First-principles data

crystal	system	functional	remark	result
bare (100) face of TiN	RuO4 adsorbed on a full inhibitor layer of 1-hexyne (bound by BuCCH → C6H9* + ½ H2; 5.6 per nm²), less one molecule per cell,, 1.78 nm² cell	transition-state theory on optB88-vdW//r2SCAN+rVV10	not checked against measurements; its electronic state is in doubt; the adsorbed precursor is ionized, so this holds only at about one per cell; with estimated vibrations	Arrhenius activation energy of molecular desorption at 250 °C 0.93 eV; 150 °C rate constant for desorption as the intact molecule, as log10(k/s⁻¹) 4.3; 250 °C rate constant for desorption as the intact molecule, as log10(k/s⁻¹) 6.4; 350 °C rate constant for desorption as the intact molecule, as log10(k/s⁻¹) 7.8
Ru(0001) (clean surface)	HfCl4 adsorbed on a full inhibitor layer of (dimethylamino)dimethyl(3,3,3-trifluoropropyl)silane (bound by SiMe2(C2H4CF3)(NMe2) → SiC7H15NF3* + ½ H2; 1.9 per nm²), less one molecule per cell,, 1.57 nm² cell	transition-state theory on r2SCAN+rVV10	not checked against measurements; with estimated vibrations	Arrhenius activation energy of molecular desorption at 250 °C 3.14 eV; log10 of the attempt frequency for molecular desorption in s⁻¹ at 250 °C 17.6; 150 °C rate constant for desorption as the intact molecule, as log10(k/s⁻¹) -19.8; 250 °C rate constant for desorption as the intact molecule, as log10(k/s⁻¹) -12.6; 350 °C rate constant for desorption as the intact molecule, as log10(k/s⁻¹) -7.8
bare W(110)	HfCl4 adsorbed on a full inhibitor layer of 1,2-ethanedithiol (bound by ethanedithiol → C2H5S2* + ½ H2; 3.4 per nm²), less one molecule per cell,, 1.48 nm² cell	transition-state theory on r2SCAN+rVV10	not checked against measurements; with estimated vibrations	Arrhenius activation energy of molecular desorption at 250 °C 2.58 eV; log10 of the attempt frequency for molecular desorption in s⁻¹ at 250 °C 18.3; 150 °C rate constant for desorption as the intact molecule, as log10(k/s⁻¹) -12.4; 250 °C rate constant for desorption as the intact molecule, as log10(k/s⁻¹) -6.5; 350 °C rate constant for desorption as the intact molecule, as log10(k/s⁻¹) -2.5
amorphous SiO2 with 4.1 OH per nm²	MoCl5 adsorbed on a full inhibitor layer of (dimethylamino)dimethyl(octyl)silane (bound by SiMe2(nOct)(NMe2) + H* → SiC10H23* + C2H7N; 2.8 per nm²), less one molecule per cell,, 1.45 nm² cell	transition-state theory on r2SCAN+rVV10	not checked against measurements; a better pose may have been missed; one patch of a glass that a learned potential made; the reference layer relaxed to a lower form; the slab has a lower form; with estimated vibrations	Arrhenius activation energy of molecular desorption at 400 °C 0.52 eV; log10 of the attempt frequency for molecular desorption in s⁻¹ at 400 °C 16.5; 250 °C rate constant for desorption as the intact molecule, as log10(k/s⁻¹) 11.5; 400 °C rate constant for desorption as the intact molecule, as log10(k/s⁻¹) 12.7
hydroxylated (-111) surface of monoclinic HfO2 with terminal and bridging OH coverages of 2.3 and 2.3 nm⁻², respectively	bis(ethylcyclopentadienyl)ruthenium adsorbed on a full inhibitor layer of aniline (bound by aniline + OH* → C6H6N* + H2O; 4.6 per nm²), less one molecule per cell,, 1.31 nm² cell	transition-state theory on rev-vdW-DF2//r2SCAN+rVV10	not checked against measurements; with estimated vibrations	Arrhenius activation energy of molecular desorption at 250 °C 0.60 eV; 150 °C rate constant for desorption as the intact molecule, as log10(k/s⁻¹) 11.1; 250 °C rate constant for desorption as the intact molecule, as log10(k/s⁻¹) 12.5